{"compound": "fully passivated Si(100)-2×1 with one NH₂ on each dimer atom along one side of the row and one H on each along the other", "system": "band of the rock of NH2 bonded to Si (3 modes per cell) at the reacting site after the step N-H* + MoO2Cl2 → N-MoO2Cl* + HCl, 1.2 nm² cell", "method": "r2SCAN+rVV10", "remark": "the product may have lower forms", "intensity-weighted band centre (harmonic) [1/cm]": 848, "harmonic wavenumber after deuteration (H → D) [1/cm]": 648}
{"compound": "α-cristobalite SiO2(101) with 4.9 single silanols per nm²", "system": "band of the O-H stretch of weakly hydrogen-bonded OH bonded to Si (the 2nd highest in wavenumber of 3 such; one mode per cell) at the reacting site after the step Hf-O-H* + ZrCl4 → Hf-O-ZrCl3* + HCl (earlier: HfCl4 binds at O-H and loses Cl as HCl, then H2O replaces the grafted group's Cl with OH, releasing HCl (three times)), 1.6 nm² cell", "method": "r2SCAN+rVV10", "remark": "such values missed their lab check in r2SCAN+rVV10; the product may have lower forms", "harmonic frequency ω [1/cm]": 3695, "harmonic wavenumber after deuteration (H → D) [1/cm]": 2690}
{"compound": "monoclinic zirconia", "space_group": "P2₁/c", "system": "Mg substituting for Zr adjacent to N substituting for O (Mg_Zr–N_O), charge +2, at a 3-fold site of O, C1 symmetry, local vibrational mode: the highest of 2, mainly a stretch of O-N", "method": "HSE06 at r2SCAN's lattice", "remark": "its lab check passed, but had no case like this", "harmonic frequency ω [1/cm]": 1262}
{"compound": "bare Ru(0001)", "system": "band of the rock of CH3 bonded to Al (the lower in wavenumber of 2 such; one mode per cell) at the reacting site after the step AlMe2(OiPr) → AlMe(OiPr)* + Me*, 1.0 nm² cell", "method": "r2SCAN+rVV10", "remark": "such values missed their lab check in r2SCAN+rVV10; the product may have lower forms", "harmonic frequency ω [1/cm]": 603, "harmonic wavenumber after deuteration (H → D) [1/cm]": 462}